Simulation summary

r2SCAN run on PtSn4 (Ccce, No. 68) finished: ΔHf = -0.24 eV atom⁻¹
PBEsol run on RbLaSn2S6 (P4/mmm, No. 123) finished: ΔHf = -0.90 eV atom⁻¹
PBE run on Ba3Zr2TiO9 (P-3m1) finished: ΔHf = -3.25 eV atom⁻¹
SevenNet-l3i5 (machine-learned potential) run on TiGeSiO6 (P2, No. 3) finished: ΔHf = -2.46 eV atom⁻¹
r2SCAN+D3(BJ) run on TaWMoS6 (P3m1, No. 156) finished: ΔHf = -1.10 eV atom⁻¹
PET-OMat-S (machine-learned potential) run on Ga6P5As (C222) finished: ΔHf = -0.40 eV atom⁻¹
MACE-MPA-0 (machine-learned potential) run on Ba2SrHf3O9 (Pmm2, No. 25) finished: ΔHf = -3.53 eV atom⁻¹
PBE run on YTiZr2 (P3m1, No. 156) finished: ΔHf = 0.13 eV atom⁻¹